Calculated properties

| Compound | Symmetry | Method | net magnetic moment μ [μB/atom] |
|---|---|---|---|
| TiAu2 | I4/mmm | LDA (VWN) | 0.00 |